Task: estimate the r²SCAN+U shifted to the HSE06 gap result for Tl2FeP2O6 (C2/m).
Answer: index of refraction at 589 nm for light polarized 19° from the c-axis 2.08, refractive index for 589 nm light polarised parallel to the b-axis 2.09 and 589 nm refractive index along an indicatrix axis inclined at 13° to a 2.11

Task: estimate the r²SCAN+rVV10 shifted to the HSE06 gap result for CsTlGeOS<sub>2</sub> (C2/m).
Answer: static index of refraction (electronic only) 2.12, optical dielectric constant 4.52, real part of the complex refractive index at 589 nm 2.22, Δn (long-wavelength limit) 0.159, double refraction for 589 nm light 0.173 and Abbe number (ν<sub>d</sub>) 15